{"compound": "S3 Se1 W2", "space_group": "No. 6", "method": "r²SCAN+rVV10", "mean phonon frequency (W) [cm-1]": 174, "mean phonon frequency (Se) [cm-1]": 205, "mean phonon frequency (S) [cm-1]": 337}